DFT results

6H-perovskite Ba$_{3}$SmRu$_{2}$O$_{9}$
functional: r2SCAN meta-GGA
bulk over shear modulus: 2.68
longitudinal sound speed: 5.32 km/s
transverse sound speed: 2.66 km/s
mean sound speed: 2.98 km/s
Debye temperature: 360 K
minimum lattice thermal conductivity: 0.97 W/(m K)

BaBiCuTe$_{3}$ (space group P2$_{1}$/m)
functional: r2SCAN+rVV10
nearest neighbours (Cu–Te): 2.60 Å
nearest neighbours (Bi–Te): 3.10 Å
nearest neighbours (Ba–Te): 3.44 Å

CsTlVCl$_{6}$ (space group C2)
functional: r2SCAN+U+rVV10
field gradient Vzz (Cs): 5.07 ×10²¹ V/m²
field gradient's asymmetry (Cs): 0.56
quadrupole coupling size (Cs): 0.421 MHz
highest NQR line (Cs): 0.087 MHz
field gradient Vzz (Tl): -11.4 ×10²¹ V/m²
field gradient's asymmetry (Tl): 0.84

β-Y$_{2}$NCl$_{3}$ (space group C2/m)
functional: r2SCAN meta-GGA
bulk modulus: 27 GPa